formula, case, method, remark, result
Pm-3m thorium monotelluride (110) on a Fm-3m sodium oxide (110) substrate, -, r2SCAN+rVV10, -, shortest film–substrate distance 2.24 Å; potential step due to the interface dipole 1.59 eV
P6₃/mmc titanium silicon carbide (10-12) on a Fm-3m aluminum(100) substrate, -, r2SCAN+rVV10, -, work of separation per unit area 2.68 J/m2; shortest film–substrate distance 1.98 Å; work function difference (Ti₃SiC₂ minus Al) 0.27 eV
I-43d Cu15Si4(100) on I41/amd Mg2NF(001), -, r2SCAN+rVV10 with HSE06 band edges, this method failed a lab check: a barrier's change between two metals on one substrate, electron injection barrier 1.36 eV; hole injection barrier 2.31 eV
I-42d copper aluminum ditelluride (001) on a Pbca palladium diselenide (001) substrate, -, r2SCAN+rVV10, -, work of separation per unit area 0.27 J/m2; shortest film–substrate distance 3.29 Å; potential step due to the interface dipole 0.08 eV
"Zn₀.₀₆₂₅Cd₀.₉₃₇₅Te/Cd₀.₈₁₂₅Mg₀.₁₈₇₅Te heterojunction, coherently strained to (001)-oriented Cd₀.₈₁₂₅Mg₀.₁₈₇₅Te", -, HSE06 with spin–orbit coupling, -, conduction band offset of Cd₀.₈₁₂₅Mg₀.₁₈₇₅Te with respect to Zn₀.₀₆₂₅Cd₀.₉₃₇₅Te 0.150 eV; valence band offset of Zn₀.₀₆₂₅Cd₀.₉₃₇₅Te with respect to Cd₀.₈₁₂₅Mg₀.₁₈₇₅Te 0.137 eV; calculated band gap E_g of Zn₀.₀₆₂₅Cd₀.₉₃₇₅Te 1.278 eV; calculated band gap E_g of Cd₀.₈₁₂₅Mg₀.₁₈₇₅Te 1.565 eV
Pm-3m KMnF3(110) on Ibam SiS2(010), -, r2SCAN+rVV10, -, work of separation per unit area 0.23 J/m2; shortest film–substrate distance 2.80 Å; potential step due to the interface dipole 0.26 eV
I4₁/amd tin(110) on an I4₁/amd molybdenum monoboride (001) substrate, -, r2SCAN+rVV10, -, work of separation per unit area 2.03 J/m2; shortest film–substrate distance 2.33 Å; work function difference (Sn minus MoB) -0.10 eV
F-43m gallium phosphide (110)/I4/m XeIF₇(112) junction, -, r2SCAN+rVV10 with HSE06 band edges, -, valence band offset of GaP with respect to XeIF₇ 2.99 eV; conduction band offset of GaP with respect to XeIF₇ 0.51 eV
interface between osmium dioxide and silicon(111), -, DFT (r2SCAN), -, interfacial energy -4.63 J/m2
HfZn/a-HfO₂ interface, -, DFT (r2SCAN), a learned potential made the glass, "Φ_m,vac (separated metal slab) 3.620 eV; unrelaxed W_sep 2.855 J/m2"
amorphous Ga0.7Ba0.3O1.35 on Si, -, DFT (r2SCAN), a learned potential made the glass; this method failed its lab check, insulator mass density ρ 4.958 g cm⁻³; insulator ε_∞ 3.205
Fm-3m titanium carbide (100) on a P4₃2₁2 zinc diphosphide (001) substrate, -, r2SCAN+rVV10, this method failed a lab check: work of separation, work of separation per unit area 1.29 J/m2
P-6m2 molybdenum monocarbide (10-10) on an I-4 zinc indium telluride (100) substrate, -, r2SCAN+rVV10, -, shortest film–substrate distance 2.17 Å; potential step due to the interface dipole 0.69 eV
substitutional In impurity (Ge or Si site) at the Ge-on-Si(110) interface, areal density 0.8 × 10¹⁴ cm⁻², DFT (r2SCAN), -, E(impurity at interface) − E(impurity in bulk Si) -0.37 eV; E(impurity at interface) − E(impurity in bulk Ge) 0.01 eV
Nb(110) on Sr-ended SrZrO3(101) (orthorhombic perovskite structure), -, r2SCAN+rVV10, -, interface distance d_int 2.46 Å
"I-42d silver indium telluride (110)/P-4m2 InGaSb₂(112) [zincblende (110)] junction, coincidence cell 2", -, r2SCAN+rVV10, not checked against measurements, valence band offset of AgInTe₂ with respect to InGaSb₂ -0.41 eV; conduction band offset of AgInTe₂ with respect to InGaSb₂ 0.12 eV
interface between Pd₂As and 4H-SiC(0001), -, DFT (r2SCAN), -, interfacial energy 1.02 J/m2
P6₃/mcm Ta₅N₆(0001) on a P6₃/mmc V₂GaC(0001) substrate, -, r2SCAN+rVV10, -, work of separation per unit area 2.88 J/m2; shortest film–substrate distance 2.89 Å; work function difference (Ta₅N₆ minus V₂GaC) -0.88 eV
F-43m boron arsenide (110) on a F-43m aluminum phosphide (110) substrate, -, r2SCAN+rVV10, -, work of separation per unit area 1.29 J/m2; shortest film–substrate distance 2.02 Å; potential step due to the interface dipole 0.21 eV
Fm-3m silver chloride (100)/P-3m1 CaCd₂Sb₂(0001) junction, -, r2SCAN+rVV10 with HSE06 band edges, -, valence band offset of AgCl with respect to CaCd₂Sb₂ -1.53 eV; conduction band offset of AgCl with respect to CaCd₂Sb₂ 0.25 eV
Pa-3 platinum diphosphide (100)/Pnma strontium zirconate (010) junction, -, r2SCAN+rVV10 with HSE06 band edges, -, valence band offset of PtP₂ with respect to SrZrO₃ 2.78 eV; conduction band offset of PtP₂ with respect to SrZrO₃ -0.76 eV
Pt in place of Ti at the interface of TiSi(001) on Si(111), 0.49×10¹⁴ per cm², DFT (r2SCAN), another sort of site lies lower; the contact is strongly strained; an idealized interface; this method failed its lab check, interface segregation energy with respect to a bulk-like site in TiSi -0.59 eV
Fm-3m ScB12(110) on F-43m BN(110), -, r2SCAN+rVV10, this method failed a lab check: work of separation, work of separation per unit area 1.66 J/m2
Ia-3 lutetium oxide (110) on a Fm-3m gold(110) substrate, -, r2SCAN+rVV10, this method missed its lab check, "zero-frequency relative permittivity of the film's bulk crystal in the out-of-plane direction 11.8; bulk ε_∞,zz of the film material (z along the film normal) 3.94"
In3Ru on amorphous HfO2, -, DFT (r2SCAN), a learned potential made the glass, "Φ_m,vac (separated metal slab) 4.030 eV; unrelaxed W_sep 0.585 J/m2"
I-42m Ag₂BaGeS₄(110)/C2/m zinc pyrovanadate (021) junction, -, r2SCAN+rVV10 with HSE06 band edges, -, valence band offset of Ag₂BaGeS₄ with respect to Zn₂V₂O₇ 2.86 eV; conduction band offset of Ag₂BaGeS₄ with respect to Zn₂V₂O₇ 1.03 eV
interface between YPt₃ and silicon(111), -, DFT (r2SCAN), -, interfacial energy 0.12 J/m2
I-42d CuBSe₂(110) on a P-42₁m AgYTe₂(100) substrate, -, r2SCAN+rVV10, -, work of separation per unit area 0.29 J/m2; shortest film–substrate distance 2.30 Å; potential step due to the interface dipole -0.46 eV
R-3c indium fluoride (10-14) with an I4₁md tantalum arsenide (103) overlayer, -, r2SCAN+rVV10 with HSE06 band edges, this method failed a lab check: a barrier's change between two metals on one substrate, electron injection barrier 0.75 eV; hole injection barrier 5.69 eV
Fd-3m SrPd₂(111) on a P6₃/mmc gallium selenide (0001) substrate, -, r2SCAN+rVV10, this method failed a lab check: work of separation, work of separation per unit area 0.87 J/m2
crystalline W₃MoN₄/a-Al₂O₃ interface, -, DFT (r2SCAN), a learned potential made the glass, "Φ_m,vac (separated metal slab) 5.062 eV; unrelaxed W_sep 1.224 J/m2"
Cmcm ZrSi2(010) on Pnma SrRuO3(010), -, r2SCAN+rVV10, -, work of separation per unit area 4.45 J/m2; shortest film–substrate distance 1.98 Å; work function difference (ZrSi₂ minus SrRuO₃) -0.60 eV